[r²SCAN] In2Ga2P3As (space group R3m): calculated E_g (direct) = 0.663 eV
[HSE12s] TaRhNiAu (space group I-4m2) (remark: without LO-TO splitting): highest-frequency Γ mode without LO–TO splitting = 207 1/cm
[r²SCAN+SOC] Tl3BiTe4 (space group I4/mmm): volume per atom = 33.5 Å^3/atom
[CAM-B3LYP] SnTiO3 (space group P2_1/m): calculated E_g (direct) = 6.286 eV